First-principles data

Within r2SCAN+U+rVV10, copper tantalum oxide (Cu₅TaO₆) (C2/c, No. 15) is found to have a magnetic moment per atom of 0.0 Bohr magnetons per atom.